PBEsol run on LiVCo2 (Fm-3m) finished: volume = 10.5 Å³ per atom
r2SCAN run on LiAl2O4 (Fd-3m) finished: shear modulus = 66 GPa, Young's modulus = 171 GPa
r2SCANh run on KNaMo2O6 (P4/mmm) finished: density = 4.99 g/cm³, energy above competing phases = 27 meV/atom
r2SCAN run on In2C (P2) finished: calculated band gap = 0.00 eV
r2SCAN+DMFT at 600 K run on dimolybdenum trioxide (Ia-3), double counting: following, bands: r2scan, kelvin: 600 finished: share of one kind of magnetic ion in the states at the poorer edge of the gap by DMFT = 85 %
r2SCAN run on Sr3SnOS4 (Pnma) finished: density = 3.60 g/cm³, energy above competing phases = 172 meV/atom, cohesive energy = 4.46 eV/atom
r2SCAN run on Ga2IrO5 (P2/m) (remark: the magnetic order is undecided) finished: largest atomic moment = 0.49 μB, magnetisation = 0.03 T, size of the spin polarisation at Fermi level = 12 %, lead of parallel spins over the best other order = -3 meV per magnetic atom
r2SCAN run on SrSnO2 (Pca2_1) finished: density = 5.33 g/cm³, energy above competing phases = 37 meV/atom, cohesive energy = 4.96 eV/atom